Simulation summary

tetragonal VSrO3 (No. 140) was studied in r2SCAN+U, where its total magnetic moment per atom equals 0.00 μB per atom.